BeTe (001) contacted by AuGa2 | DFT-r2SCAN | interfacial energy σ 0.513 J m⁻²
ZrSi2 on Si(110), with segregated Pt | DFT-r2SCAN | interfacial energy σ 0.630 J m⁻²
InAs (100) contacted by Er | DFT-r2SCAN | interfacial energy σ -2.44 J m⁻²
InGaAs2 (001) contacted by Gd | DFT-r2SCAN | interfacial energy σ -3.95 J m⁻²